DFT results

Calculations on Sn$_{2}$GeSi in #25 ((100) biaxial strain, ε = +1.5%) with DFT-PBE yield a density of states within about 0.2 eV of the Fermi level of 0.076 states/eV per atom.

With DFT-PBE, we obtain for GdYO$_{2}$ in #160 ((0001) biaxial strain, ε = +1%) (remark: doubtful) a density of states within about 0.2 eV of the Fermi level of 0.783 states/eV per atom and a spin polarisation near the Fermi level of 6.98 %.

Calculations on TaFe$_{2}$ in #227 (with the lattice vectors of ZrFe$_{2}$) with DFT-PBE yield a density of states within about 0.2 eV of the Fermi level of 1.198 states/eV per atom, a spin polarisation near the Fermi level of -36.51 % and a largest spin moment on one atom of 1.668 μB.

With DFT-PBEsol, we obtain for W$_{3}$Nb$_{3}$PtAg in #47 (with the lattice vectors of W$_{3}$Mo$_{3}$PtAg) a density of states within about 0.2 eV of the Fermi level of 0.946 states/eV per atom.